First-principles data

* α-cristobalite SiO2(101) surface with 2.4 trimethylsiloxy and 2.4 OH groups per nm², band of the symmetric C-H stretch of CH3 bonded to Si (2 modes per cell) at the reacting site before the step O-H* + SiMe3(NMe2) → O-SiMe3* + HNMe2, 1.6 nm² per periodic cell: rev-vdW-DF2 (remark: one of several forms of this termination) avg. bond length (stretching bonds) 1.104 Å